Computed values

Compound & Case & Method & Remark & Result \\
\hline
bare AlN(101̄0) surface & band of the antisymmetric N-C stretch of CH3 bonded to N (mixed with the rock of CH3 bonded to N; the 3rd highest in wavenumber of 3 such; 2 modes per cell) at the reacting site after the step Hf(NMe2)4 → Hf(NMe2)3* + NMe2*, simulation cell of 0.9 nm² & PBEsol & the product may have lower forms & mean harmonic wavenumber weighted by IR intensity 1023 cm⁻¹ \\
vapor-phase ligand metathesis of RuHF₄ with SiH₄ giving RuH₂F₃ and SiH₃F & - & ωB97X-D3(BJ) & a species has a lower, rearranged form; a species is a high-lying doublet, not what would really form & Ru–H internuclear separation for the new bond in the first-listed product 1.53 Å; Ru–H Mayer bond order in the first product (new bond) 0.94; Ru Hirshfeld charge (first product) 0.71 e \\
F_O in amorphous In-Ga-Zn-O (In:Ga:Zn = 1:2:1) & O site with Ga–O = 1.84 Å, Zn–O = 1.92 Å and In–O = 2.10 Å before defect formation & HISS & a learned potential made the glass; not checked against measurements; one site in one model; one of its charges may have a lower form; includes a lasting rearrangement of the glass & E_c − ε(+/−) -0.44 eV \\
gaseous Lu(C9H15O2)3(bipy) (C9H15O2 has SMILES CC(C)C(=O)C=C([O-])C(C)C) & from the crystal with space group P-1, 4 formula units per primitive cell, hypothetical packing copied from the Er analogue & rev-vdW-DF2 & - & net dipole moment 5.89 D; average Lu–O bond length 2.253 Å; average Lu–N bond length 2.512 Å \\
a shorted capacitor of wurtzite ZnO (0001) between Mo-ended MoN(0001) electrodes & 8 cation planes thick, NiAs-type MoN strained to fit the film, single domain & r2SCAN+rVV10 & not checked against measurements & lowest eigenvalue of the in-plane strain tensor of the electrode matched to the film (tension positive) -2.0 %; higher principal misfit strain in the electrode fitted to the film (+ tensile, − compressive) -2.0 % \\
reaction MoCp2* + O* → Mo(cyclo[CCHCHCHCH])(Cp)* + OH* on Mo(111) & - & RPBE//rev-vdW-DF2 & this method puts whole depositions too far uphill; an adsorbate's ring lies on the surface, and has nearly left its metal & ΔE_r (each adsorbed species calculated separately) 0.02 eV \\
Mn substituting for Ni at the coincidence interface of Si-terminated NiSi2(111) with O-terminated α-quartz SiO2(0001) & one solute per 0.88 nm² of interface, lattice-matched at 7:4 surface cells with a 19.1° twist, mismatch strain of 2.4% and 2.4% taken up by SiO₂ & r2SCAN & this method missed its lab check; an idealized interface, with no sites tried inside the SiO2; the partner has distorted; the conductor would break within itself first; the bare oxygen-rich face may have a lower form & Rice-Wang strengthening energy per solute atom (positive = strengthening, negative = embrittling), solute remaining on the NiSi₂ surface -0.69 eV; areal change in work of separation caused by the solute (negative if embrittling), solute on the NiSi₂ fracture surface -0.13 J m⁻² \\
reduction [As(C₆H₄O₂)(OH)₄]⁻ + 2 H⁺ + 2 e⁻ → [AsO(C₆H₄O₂)]⁻ + 3 H₂O in aqueous solution & ligand, in any protonation state: catecholate & LC-ωPBE-D3(BJ)/SMD//B3LYP-D4 with no outer waters & the same calculation in ωB97M-V/SMD missed its lab check; the method's mean absolute error on like measurements is 0.44 V & standard half-cell reduction potential versus SHE 0.41 V \\